First-principles data

HfWO₄ (P4/mmm), (1 0 1) surface, 8.6 Å film by GGA-PBEsol → average nearest-neighbor distance 2.055 angstrom, height difference between the highest and lowest nuclei in the film 7.524 angstrom, min. internuclear distance 1.932 angstrom